- Ba4 Cu2 Hg1 O8 Zn1 (I4/mmm): revTPSS (remark: doubtful: it includes the strain energy of another functional's geometry) HgBa2CuO4–ZnBa2CuO4 mixing energy (P4/mmm endmembers as reference) 0.986 meV per atom